Simulation summary

Task: estimate the HSE06 on r2SCAN geometries result for an O atom (bonded to 2 In, 1 Ga and 1 Zn; 2.76 Å from the defect) at an O vacancy holding two H (charge 0; as two H on metals; the missing O was bonded to 2 Ga and 1 Zn; nearest metals Ga at 1.9 Å, Zn at 2.1 Å, Ga at 2.5 Å, Ga at 3.1 Å and Zn at 3.4 Å) in InGaZnO4 with an amorphous structure (remark: such values missed their lab check; a learned potential made the glass).
Answer: C_Q (e²qQ/h) of ¹⁷O 2.23 MHz